First-principles data

Measurements on PdTe (P63/mmc) find a formation enthalpy of -9 kcal/mol (298 K).
Q: What does DFT-HSE06 give for PdTe [F-43m]?
A: The ΔHf is -0.22 eV/atom.

Task: estimate the DFT-HSE06 result for K2O [Pnma].
Answer: calculated band gap Eg 3.69 eV